DFT results

According to TASK, a silicon vacancy near the interface between SiO2 and Si(001) in model 3 (2.1 Å into the Si from interface 1, Si coordination 4) (remark: one site in one model; one charge is only metastable; the defect moves or rebonds away from this site; includes a wider rearrangement of the stack; its rebonding leaves an atom further out short of a bond; the same calculation in HSE06 missed its lab check) has a +2/+1 CTL with respect to the VBM of Si of -0.46 eV and a -1/-2 CTL with respect to the VBM of Si of 1.12 eV.
According to r2SCAN meta-GGA, a Si vacancy near the interface of a HfO2/SiO2 stack on Si(001) (3.0 Å inside the Si from interface 1, where its top (001) surface meets SiO2) (remark: one site in one model; a nearby site is lower; a lower state of another sort isn't counted; the same calculation in HSE06 missed its lab check) has a +1/0 CTL with respect to the VBM of Si of 0.05 eV, a 0/-1 CTL with respect to the VBM of Si of 0.35 eV and a -1/-2 CTL with respect to the VBM of Si of 0.68 eV.
At the HISS level, a Si vacancy plus 2 H atoms near the interface of HfO2 on an Si(001) substrate (3.1 Å inside the Si from interface 1, where its top (001) surface meets HfO2) (remark: one site in one model; a metastable level in HSE06; the passivant doesn't stay bonded at the defect; includes a wider rearrangement of the stack; its rebonding leaves an atom further out short of a bond; its depth differs with its charge; the same calculation in HSE06 missed its lab check) shows a +4/+3 CTL with respect to the VBM of Si of 0.66 eV.
According to HSE06 hybrid DFT, a regular Si-Si bond with added H and Cl near the interface of Si4O5N2 on Si(001) (at a depth of 1.0 Å in the Si from interface 1) (remark: one site in one model; one charge is only metastable; its rebonding leaves an atom further out short of a bond; the defect moves or rebonds away from this site; this method missed its lab check) has a -1/-2 CTL with respect to the VBM of Si of 1.64 eV.
At the TASK level, interstitial H near the interface of Si3N4 on Si(001) (1.5 Å into the amorphous Si3N4 from interface 2, bonded to 1 N at charge +1, bonded to 1 Si at charge -1) (remark: one site in one model; its depth differs with its charge; the same calculation in HSE06 missed its lab check) shows a +1/-1 CTL with respect to the VBM of Si of 1.00 eV.
At the HSE06 hybrid DFT level, a silicon vacancy close to the Si(001)/Si2N2O interface (9.0 Å into the Si from interface 2, Si coordination 4) (remark: one site in one model; a nearby site is lower; a lower state of another sort isn't counted; a broken-symmetry spin state; this method missed its lab check) shows a +1/0 CTL with respect to the VBM of Si of 0.10 eV, a separation of the Si conduction-band bottom from the +1/0 charge-state transition level, E_CBM − ε of 1.02 eV, an ε(+1/0) − E_VBM, a-Si2N2O of 1.91 eV and an E_c − E(+1/0), amorphous Si2N2O of 3.09 eV.
At the r2SCAN meta-GGA level, a Si vacancy near the interface of a ZrO2/SiO2 stack on Si(001) (in Si, 7.2 Å from interface 1 (upper Si(001) face in contact with SiO2), site coordinated by 4 Si) (remark: one site in one model; a nearby site is lower; a lower state of another sort isn't counted; the same calculation in HSE06 missed its lab check) shows a +1/0 CTL with respect to the VBM of Si of 0.09 eV.
At the r2SCAN meta-GGA level, an O vacancy near the interface of Hf0.5Zr0.5O2/SiO2 on Si(001) (1.7 Å into the amorphous Hf0.5Zr0.5O2 from interface 2, the first interface of SiO2 with Hf0.5Zr0.5O2, at a site bonded to 3 Hf) (remark: one site in one model; not converged with the cell's size; a lower structure may be missing; the same calculation in HSE06 missed its lab check) shows a +2/0 CTL with respect to the VBM of Si of 0.39 eV.